Simulation summary

According to HSE12s, C15H7Cl2N4O2 (P21/c, #14) has a calculated energy band gap of 0.48 eV.